First-principles data

compound	space group	method	wavelength of the reflectance dip [nm]	minimum reflectance of the dip [%]
Ta5Ru6In	No. 10	r2SCAN	690	51
Mo2Pd3Pt4	No. 12	r2SCAN	700	63
AgPdO3	No. 65	r2SCAN	630	37
Y3Sc2Mg	P4/mmm	r2SCAN	630	46
Zr3NiRh2Zn3	No. 189	r2SCAN	690	53
Y4RhAl	No. 216	r2SCAN	630	47
Ba2RhGa2	No. 12	r2SCAN	400	44
TiNbMoRh	No. 99	r2SCAN	400	50
Ta2Co2Au	P4/mbm	r2SCAN	740	48
CaZn10In	No. 47	r2SCAN	530	72
YAgSi	No. 62	r2SCAN	420	43
Y3TaRu4	P4/mmm	r2SCAN	440	43